compound, space group, system, theory, remark, result
Zr2CN, "P3m1, No. 156", -, PBEsol, -, volumetric mass density 7.037 g/cm³; average nearest-neighbor distance ⟨dNN⟩ 2.291 angstrom; cell length a 3.266 angstrom; length of lattice vector c 15.97 angstrom
HfZrCl8, P2, -, HSE06, -, calculated smallest direct gap 4.865 eV
TiCd2, "P6_3/mmc, No. 194", -, LAK, -, total magnetic moment per atom 0.52 μB per atom
GdCl3, P63/m, "+2% uniaxial strain along [0001], other dimensions held", PBEsol, -, largest atomic spin magnetic moment 6.792 μ_B; ΔE vs. the undeformed cell 1.889 meV atom⁻¹; σ_uniaxial (tensile > 0) 1.480 GPa
K4PCl, "P-6m2, No. 187", -, GW (G0W0 from PBE), -, calculated smallest direct gap 1.223 eV
Ti4C3N, "Pm-3m, No. 221", -, r2SCAN, doubtful: it includes the strain energy of another functional's geometry, E_form -1.30 eV atom⁻¹
NiHgZn2, "P4/mmm, No. 123", -, LDA, doubtful, mean Fermi speed 7.040 10⁵ m/s
ordered AlP0.75As0.25, "Amm2, No. 38", -, LDA, -, CBM effective mass 0.30 mₑ
Heusler TiCo2Sn, Fm-3m, at 1.5 GPa, LAK, -, calculated bandgap 0.00 eV
TaNb2V2N5, R3m, at 6 GPa, PBE, -, cell length a 3.024 angstrom; length of lattice vector c 37.14 angstrom; volumetric mass density 9.122 g/cm³; average nearest-neighbor distance ⟨dNN⟩ 2.125 angstrom; smallest first-neighbour distance of tantalum 2.162 angstrom; maximum distance from Ta to its first-shell neighbors 2.163 angstrom
Fe3CoB4, "Imm2, No. 44", -, r2SCAN+rVV10, -, DOS near EF (about ±0.4 eV) 0.445 states/eV per atom; spin polarization P close to the Fermi level -38.77 %; largest atomic spin magnetic moment 1.866 μ_B
Pb2FeSnO6, "P4/mmm, No. 123", -, PBEsol, -, total magnetic moment per atom 0.34 μB per atom